Calculated properties

| crystal | system | functional | remark | total energy relative to the AbC AbC-stacked bilayer [meV per unit cell] |
|---|---|---|---|---|
| two-layer HfSe2 in parallel orientation (bottom layer AbC, top layer BcA) | bottom-up stacking notation, uppercase anions | HSE06-D3(BJ) on r2SCAN+rVV10 geometries | not checked against measurements; sensitive to the layer spacing, which this method didn't relax | 39.83 |